First-principles data

Task: estimate the r²SCAN+rVV10 result for C8 Cs3 (#187).
Answer: net spin moment 0.0 μB/atom

Q: What does GGA-PBE give for SrScGe (I4/mmm)?
A: The net spin moment is 0.0 μB/atom.

Q: What does r²SCAN give for RhPbP (P4/nmm)?
A: The net spin moment is 0.0 μB/atom.

Q: What does r²SCAN give for Al3 Np1 (#221)?
A: The net spin moment is 0.0 μB/atom.

Task: estimate the HSE06+D3 result for N3 Ta1 Zn2 (#164).
Answer: net spin moment 0.0 μB/atom

Task: estimate the vdW-DF3-opt2 result for Cs2F (P-3m1).
Answer: net spin moment 0.0 μB/atom

Q: What does r²SCAN give for Pt2ZrIn (Fm-3m)?
A: The net spin moment is 0.0 μB/atom.

Task: estimate the r²SCAN+rVV10 result for CaRh2Si2 (I4/mmm).
Answer: net spin moment 0.0 μB/atom